DFT results

monoclinic HfO₂(1̄11) fluorinated to 18.3 F atoms/nm², surface Hf atom (bonded to 4 F and 4 O; 2.2 Å below the adsorbate-free surface's top heavy atom; one of 2 alike) beside intact adsorbed benzotriazole, coverage 0.76 per nm² by r²SCAN ΔSCF on r²SCAN+rVV10 geometries (remark: its lab check passed, but had no case like this; the surface is metastable, as it has a lower form; its calibration, in a metal, may not carry over; a bond of the surface opens; less sure for a transition metal in a compound) -> EB(Hf 4f7/2) (adsorbate-free surface E_vac = 0, calibrated to one experimental line) 24.70 eV